DFT results

| Compound | Theory | Remark | Result |
|---|---|---|---|
| amorphous Ga2O3–In2O3–ZnO (60.2 mol% Ga2O3, 25 mol% In2O3, 14.8 mol% ZnO) | r²SCAN+rVV10 | a learned potential made the glass | harmonic heat capacity at 500 K 0.523 kJ/(kg K); harmonic heat capacity at 600 K 0.540 kJ/(kg K) |
| amorphous Al0.64B0.21Zr0.15O1.27N0.21 | r²SCAN+rVV10 | a learned potential made the glass | harmonic heat capacity at 100 K 0.212 kJ/(kg K); harmonic heat capacity at 150 K 0.362 kJ/(kg K); harmonic heat capacity at 200 K 0.493 kJ/(kg K); harmonic heat capacity at 250 K 0.602 kJ/(kg K); harmonic heat capacity at 300 K 0.689 kJ/(kg K); harmonic heat capacity at 400 K 0.813 kJ/(kg K) |
| amorphous Co67P18Ti10B5 | DFT (r2SCAN) | a learned potential made the glass | harmonic heat capacity at 100 K 0.233 kJ/(kg K); harmonic heat capacity at 150 K 0.329 kJ/(kg K); harmonic heat capacity at 200 K 0.385 kJ/(kg K); harmonic heat capacity at 250 K 0.417 kJ/(kg K); harmonic heat capacity at 300 K 0.438 kJ/(kg K); harmonic heat capacity at 400 K 0.461 kJ/(kg K) |
| amorphous W68Si32 | DFT (r2SCAN) | a learned potential made the glass | harmonic heat capacity at 500 K 0.179 kJ/(kg K); harmonic heat capacity at 600 K 0.181 kJ/(kg K) |
| amorphous Co40Fe40Hf20 | DFT (r2SCAN) | a learned potential made the glass; some cells are partly ordered | harmonic heat capacity at 500 K 0.298 kJ/(kg K); harmonic heat capacity at 600 K 0.300 kJ/(kg K) |
| amorphous In80Si20 oxide | r²SCAN+rVV10 | a learned potential made the glass | harmonic heat capacity at 500 K 0.465 kJ/(kg K); harmonic heat capacity at 600 K 0.482 kJ/(kg K) |
| amorphous (ZnO)0.623(Al2O3)0.15(GeO2)0.18(In2O3)0.048 | r²SCAN+rVV10 | a learned potential made the glass | harmonic heat capacity at 500 K 0.623 kJ/(kg K); harmonic heat capacity at 600 K 0.645 kJ/(kg K) |
| amorphous (Al2O3)0.462(Y2O3)0.205(SiO2)0.291(B2O3)0.043 | r²SCAN+rVV10 | a learned potential made the glass | harmonic heat capacity at 500 K 0.809 kJ/(kg K); harmonic heat capacity at 600 K 0.850 kJ/(kg K) |
| amorphous Sb9Te54Se37 (at.%) | r²SCAN+rVV10 | a learned potential made the glass | harmonic heat capacity at 100 K 0.187 kJ/(kg K); harmonic heat capacity at 150 K 0.207 kJ/(kg K); harmonic heat capacity at 200 K 0.216 kJ/(kg K); harmonic heat capacity at 250 K 0.220 kJ/(kg K); harmonic heat capacity at 300 K 0.223 kJ/(kg K); harmonic heat capacity at 400 K 0.225 kJ/(kg K) |
| amorphous Mo62B38 | DFT (r2SCAN) | a learned potential made the glass | harmonic heat capacity at 100 K 0.152 kJ/(kg K); harmonic heat capacity at 150 K 0.217 kJ/(kg K); harmonic heat capacity at 200 K 0.262 kJ/(kg K); harmonic heat capacity at 250 K 0.293 kJ/(kg K); harmonic heat capacity at 300 K 0.315 kJ/(kg K); harmonic heat capacity at 400 K 0.343 kJ/(kg K) |
| amorphous Sb22Te32Se24S22 (at.%) | r²SCAN+rVV10 | a learned potential made the glass | harmonic heat capacity at 100 K 0.198 kJ/(kg K); harmonic heat capacity at 150 K 0.228 kJ/(kg K); harmonic heat capacity at 200 K 0.243 kJ/(kg K); harmonic heat capacity at 250 K 0.251 kJ/(kg K); harmonic heat capacity at 300 K 0.255 kJ/(kg K); harmonic heat capacity at 400 K 0.260 kJ/(kg K) |
| amorphous (In2O3)0.316(ZnO)0.342(ZrO2)0.342 | r²SCAN+rVV10 | a learned potential made the glass | harmonic heat capacity at 500 K 0.474 kJ/(kg K); harmonic heat capacity at 600 K 0.487 kJ/(kg K) |
| amorphous Fe68B25Sc7 | DFT (r2SCAN) | a learned potential made the glass | harmonic heat capacity at 100 K 0.235 kJ/(kg K); harmonic heat capacity at 150 K 0.342 kJ/(kg K); harmonic heat capacity at 200 K 0.408 kJ/(kg K); harmonic heat capacity at 250 K 0.451 kJ/(kg K); harmonic heat capacity at 300 K 0.480 kJ/(kg K); harmonic heat capacity at 400 K 0.514 kJ/(kg K) |
| amorphous Zr0.62Hf0.38O1.04N0.64 | r²SCAN+rVV10 | a learned potential made the glass | harmonic heat capacity at 100 K 0.138 kJ/(kg K); harmonic heat capacity at 150 K 0.210 kJ/(kg K); harmonic heat capacity at 200 K 0.266 kJ/(kg K); harmonic heat capacity at 250 K 0.308 kJ/(kg K); harmonic heat capacity at 300 K 0.338 kJ/(kg K); harmonic heat capacity at 400 K 0.377 kJ/(kg K) |
| amorphous Al0.7Zr0.24Si0.06O0.66N0.66 | r²SCAN+rVV10 | a learned potential made the glass | harmonic heat capacity at 500 K 0.781 kJ/(kg K); harmonic heat capacity at 600 K 0.821 kJ/(kg K) |
| amorphous Ti60Si40 | DFT (r2SCAN) | a learned potential made the glass | harmonic heat capacity at 100 K 0.259 kJ/(kg K); harmonic heat capacity at 150 K 0.390 kJ/(kg K); harmonic heat capacity at 200 K 0.469 kJ/(kg K); harmonic heat capacity at 250 K 0.516 kJ/(kg K); harmonic heat capacity at 300 K 0.545 kJ/(kg K); harmonic heat capacity at 400 K 0.577 kJ/(kg K) |
| amorphous Sn61Zn39 oxide | r²SCAN+rVV10 | a learned potential made the glass | harmonic heat capacity at 100 K 0.177 kJ/(kg K); harmonic heat capacity at 150 K 0.260 kJ/(kg K); harmonic heat capacity at 200 K 0.324 kJ/(kg K); harmonic heat capacity at 250 K 0.371 kJ/(kg K); harmonic heat capacity at 300 K 0.405 kJ/(kg K); harmonic heat capacity at 400 K 0.449 kJ/(kg K) |
| amorphous (ZrO2)0.86(BaO)0.14 | r²SCAN+rVV10 | a learned potential made the glass | harmonic heat capacity at 100 K 0.178 kJ/(kg K); harmonic heat capacity at 150 K 0.271 kJ/(kg K); harmonic heat capacity at 200 K 0.343 kJ/(kg K); harmonic heat capacity at 250 K 0.395 kJ/(kg K); harmonic heat capacity at 300 K 0.432 kJ/(kg K); harmonic heat capacity at 400 K 0.479 kJ/(kg K) |
| amorphous (HfO2)0.7(SrO)0.3 | r²SCAN+rVV10 | a learned potential made the glass | harmonic heat capacity at 500 K 0.342 kJ/(kg K); harmonic heat capacity at 600 K 0.352 kJ/(kg K) |
| amorphous (Ta2O5)0.443(GeO2)0.473(Al2O3)0.084 | r²SCAN+rVV10 | a learned potential made the glass | harmonic heat capacity at 500 K 0.421 kJ/(kg K); harmonic heat capacity at 600 K 0.438 kJ/(kg K) |
| amorphous Ge5Sb58S37 (at.%) | r²SCAN+rVV10 | a learned potential made the glass | harmonic heat capacity at 100 K 0.200 kJ/(kg K); harmonic heat capacity at 150 K 0.238 kJ/(kg K); harmonic heat capacity at 200 K 0.257 kJ/(kg K); harmonic heat capacity at 250 K 0.267 kJ/(kg K); harmonic heat capacity at 300 K 0.274 kJ/(kg K); harmonic heat capacity at 400 K 0.280 kJ/(kg K) |
| amorphous Cu55Fe21Al19P5 (at.%) | DFT (r2SCAN) | a learned potential made the glass; some cells are partly ordered | harmonic heat capacity at 100 K 0.266 kJ/(kg K); harmonic heat capacity at 150 K 0.350 kJ/(kg K); harmonic heat capacity at 200 K 0.393 kJ/(kg K); harmonic heat capacity at 250 K 0.417 kJ/(kg K); harmonic heat capacity at 300 K 0.432 kJ/(kg K); harmonic heat capacity at 400 K 0.447 kJ/(kg K) |
| amorphous Ga8Ge12Sb14Te66 (at.%) | r²SCAN+rVV10 | a learned potential made the glass | harmonic heat capacity at 100 K 0.175 kJ/(kg K); harmonic heat capacity at 150 K 0.195 kJ/(kg K); harmonic heat capacity at 200 K 0.204 kJ/(kg K); harmonic heat capacity at 250 K 0.208 kJ/(kg K); harmonic heat capacity at 300 K 0.210 kJ/(kg K); harmonic heat capacity at 400 K 0.213 kJ/(kg K) |
| amorphous Si0.59Al0.3Zr0.11O1.04N0.54 | r²SCAN+rVV10 | a learned potential made the glass | harmonic heat capacity at 500 K 0.877 kJ/(kg K); harmonic heat capacity at 600 K 0.932 kJ/(kg K) |